Task: estimate the r2SCAN+rVV10 result for NH2(ads) on clean Pd(111) (coverage 0.95 per nm², intact).
Answer: minimum N-Pd distance between adsorbate N and surface Pd 2.04 angstrom and largest N-H bond length change upon adsorption -0.010 angstrom